First-principles data

formula & space group & system & theory & remark & result \\
\hline
LaCaBa$_{2}$Te$_{4}$ & #10 & - & GGA-PBEsol & - & volume 36.2 Å³ per atom \\
NbNaS$_{6}$ & #9 & $\mathrm{Cl_{S}}$ (site 1 of 6), 1-in-24 replacement & r2SCAN meta-GGA & - & net spin magnetization integrated over the cell 1 Bohr magnetons; max. atomic spin moment m$_{s}$ 0.571 Bohr magnetons \\
Sc$_{4}$AsP$_{2}$Se & #123 & - & MACE-MPA-0 (machine-learned potential) & - & K$_{0}$ 93 GPa \\
arsenopyrite-type FeAsTe (110) surface & - & film thickness 8.2 Å & r2SCAN meta-GGA & - & average distance from each atom to its closest neighbor 2.407 Å; slab thickness between the outermost nuclei 8.578 Å; min. internuclear distance 2.283 Å \\
AuCu3Sn4 & P-3m1 & neutral Cu-on-Au antisite, 48-atom cell & GGA-PBEsol & - & D(E) averaged from about 0.4 eV below to about 0.4 eV above E$_{F}$ 0.341 states/eV per atom \\
CaCs$_{2}$F$_{4}$ & #139 & - & r2SCAN meta-GGA & - & calculated VBM–CBM gap 7.04 eV \\
TiW$_{2}$Si$_{2}$C$_{5}$ & #160 & $\mathrm{W_{Si}}^{×}$ (site 1 of 2), 40-site supercell & GGA-PBEsol & - & D(E) averaged from about 0.4 eV below to about 0.4 eV above E$_{F}$ 0.397 states/eV per atom \\
YGaO3 & C2/c & Cl substituting for O (site 1 of 3), 1 in 24 & r2SCAN+rVV10 & - & net spin magnetization integrated over the cell 1 Bohr magnetons; max. atomic spin moment m$_{s}$ 0.074 Bohr magnetons \\
CrW$_{3}$V$_{4}$ (110) surface & #123 & film thickness 10.7 Å & WC & - & D(E) averaged from about 0.2 eV below to about 0.2 eV above E$_{F}$ 0.929 states/eV per atom \\
Zn$_{7}$S$_{5}$Te$_{2}$ & #8 & $\mathrm{Vac_{Zn}}^{×}$ (site 3 of 7), 28-atom supercell, referenced to the pure elements & DFT-LDA & doubtful: it includes the strain energy of another functional's geometry & formation enthalpy 3.10 eV \\
Zn$_{2}$IrMg$_{2}$ & #15 & - & PET-OMAD-S (machine-learned potential) & - & lowest zone-center optical phonon frequency (negative if imaginary) 90.74 cm⁻¹ \\
CdCaBaAs$_{2}$ (100) surface & #36 & film thickness 4.4 Å & TM & doubtful: it includes the strain energy of another functional's geometry & surface energy 0.87 J m-2 \\